Computed values

r2SCAN+rVV10 gives AsF3 (space group Pnma) a ΔE_f of -2.3 eV per atom.